Calculated properties

- rhombohedral Li2Si [R-3m]: revPBE electronic DOS in a window of about ±0.4 eV centered on the Fermi energy 0.188 states/eV per atom
- SrCaTi2O6 [I-42m], (100) surface, 5.4 Å film: GGA-PBEsol calculated energy band gap 3.29 eV
- Li2ScBiS4 [C2/m], (010) surface, 9.5 Å film: SCAN ionization energy 5.34 eV
- monoclinic ordered Ga0.4Al0.6P0.4As0.6 [Cm]: RPBE+D3 (remark: doubtful: it includes the strain energy of another functional's geometry) enthalpy of formation -0.48 eV per atom
- monoclinic SnSi13 [Cm], neutral Sn antisite on the Si site (Sn_Si) (site 4 of 13), 42-atom cell, Sn-rich growth conditions: GGA-PBEsol energy of formation 0.51 eV
- (110) tetragonal ordered Sc0.5In0.5N surface [P4/mmm], film thickness 6.8 Å: PBE0 (remark: doubtful: the step to a band edge, which was taken from another method's bands, may not hold here) ionization energy 4.47 eV
- (111) cubic IrSi2 surface [Fm-3m], film thickness 6.6 Å: r²SCAN WF 5.13 eV
- (11-20) rhombohedral Ga2NP surface [R3m], film thickness 3.6 Å: GGA-PBE ionization energy 5.67 eV
- rhombohedral ordered InGa0.5Al0.5S3 [R3]: PBE+D4+SOC V/N 19.7 Å3/atom
- triclinic ordered Sn0.25Si0.25Ge0.5O2 [P-1]: rigid-ion Morse (force field) V/N 9.7 Å3/atom
- orthorhombic ZnCu2O3 [Pmmn]: optB88-vdW V/N 10.4 Å3/atom
- rhombohedral VAl3O6 [R3], Ti replacing vanadium (Ti_V), 1 out of 4: vdW-DF-C09 calculated largest eigenvalue gap in the neighborhood of the Fermi level 3.043 eV, calculated E_LUMO − E_HOMO 0.000 eV